First-principles data

According to SevenNet-0 (machine-learned potential), hexagonal CoAl5 in P-62m has an atomic volume of 14.5 A^3/atom.